DFT results

elementary step *CH₃CH(CH₃)NH → *CH₃CH(CH₃)N + *H on the Ni/Si-terminated (010) facet of NiSi in the cell setting with b < a < c
functional: harmonic transition-state theory on rev-vdW-DF2
remark: this method missed its lab check on barriers
log10 of the forward rate constant in s⁻¹ (200 °C): 4.1
log10 of the forward rate constant in s⁻¹ (300 °C): 5.7
log10 of the forward rate constant in s⁻¹ (400 °C): 6.9
log10 of the backward rate constant in s⁻¹ (300 °C, per site at unit coverages): 2.7

CH₂CH₂OH adsorbed on the Rh(111) surface with 1.9 preadsorbed Cp ligands per nm², 1.57 nm² cell
functional: RPBE//rev-vdW-DF2
remark: the same calculation in rev-vdW-DF2 missed its lab check on clean surfaces
formation energy (against CH4(g), H2O(g) and H2(g)): 2.93 eV

interstitial O near the interface of amorphous La2O3 on amorphous SiO2, 4.8 Å into the amorphous SiO2 from interface 2, bonded to 1 O + 1 Si at charge 0, bonded to 2 Si at charge -2
functional: HSE
remark: one site in one model; shallow levels aren't counted; includes a wider rearrangement of the stack; the defect moves or rebonds away from this site; its depth differs with its charge
stable charge with the Fermi level at the VBM of amorphous La2O3: 0.00 e
stable charge with the Fermi level at the CBM of amorphous La2O3: -2 e

α-Al₂O₃ (space group R3̄c), Ca_Al-C_Al pair, charge -3, C1 symmetry
functional: HSE06 at r2SCAN's lattice
bond length C-O (the shortest at the defect): 1.400 Å

bare Mo(110) surface, band of the skeletal bend at CH bonded to two C and Co (mixed with the antisymmetric Co-C stretch of CH bonded to two C and Co; 2 modes per cell) at the reacting site after the step CoCp(CO)2 → Co(C5H5)(CO)* + CO*, 1.1 nm² cell
functional: rev-vdW-DF2
remark: not checked against measurements; the product may have lower forms
infrared intensity (per cell, field normal to the surface): 0.6 km/mol

Mg diffusion along the coincidence interface of Cu(111) with C-terminated 3C-SiC(-1-1-1), matched at 13:9 surface cells, rotated by 13.9°, SiC strained by -1.4% and -1.4%
functional: RPBE
remark: the same calculation in r2SCAN missed its lab check; an idealized interface
activation energy including any defect formation (along [-101]): 1.04 eV
activation energy including any defect formation (along [1-21]): 1.04 eV
activation energy in the easiest direction minus the bulk's: -0.50 eV
activation energy in the easiest direction minus the bulk's, plus the segregation energy: -1.40 eV

elementary step CH₃CH(CH₃)NC(CH₂)NCH(CH₃)CH₃* → CH₃CH(CH₃)NC(CH₂)NC(CH₃)CH₃* + H* on the Al/Cu-terminated η2-CuAl(001) surface, with cell axes ordered b < c < a
functional: RPBE//rev-vdW-DF2
remark: not checked against measurements
reaction energy (each species adsorbed separately): 0.68 eV

the product complex of the gas-phase protolysis Ru(C2H5)Cp(CO)2 + CH3CH2OH → Ru(CH3CH2O)(C2H5)(CO)2 + CpH, singlet
functional: r2SCAN-D4//ωB97X-D3(BJ)
remark: not checked against measurements
enthalpy at 298 K relative to the separated reactants: 81.3 kJ/mol